Calculated properties

Calculations on yttrium scandium nitride (YSc6N7) (C2/m, no. 12) (-2% isotropic strain within the (010) plane) with GGA-PBEsol yield an energy difference ΔE with respect to the unstrained lattice of 14.40 meV/atom and a half-trace of the in-plane stress tensor (compression negative) of -9.948 GPa. With MS2, we obtain for Li2PbPAs (P4mm, no. 99) a density of states within about 0.2 eV of the Fermi energy of 0.398 states/eV per atom. Calculations on MoHfCN (I-4m2, no. 119) with SevenNet-0 (machine-learned potential) yield a bulk modulus B of 259 GPa. Calculations on WMo3Te8 (Imm2) with r2SCAN+rVV10 yield a calculated energy band gap of 0.9 eV. Calculations on Hf2Zr2AuCu intermetallic (C2/m, no. 12) with GGA-PBEsol yield a calculated energy band gap of 0.0 eV. Calculations on KLaSn2O6 (P4/mmm) (+1% biaxial strain in the (110) plane) with BLYP+D3(BJ) yield a cell volume per atom of 14 Å³/atom. With PET-OMat-S+D3(BJ) (machine-learned potential), we obtain for ZnSiN2 (R3m, no. 160) (remark: without LO-TO splitting) a highest phonon wavenumber at q = 0 (without LO–TO splitting) of 1012 cm-1. Calculations on Zn7S6Se (Imm2, no. 44) (-1% isotropic strain within the (001) plane) with MACE-MPA-0 (machine-learned potential) yield an energy difference ΔE with respect to the unstrained lattice of 0.994 meV/atom and a half-trace of the in-plane stress tensor (compression negative) of -0.775 GPa.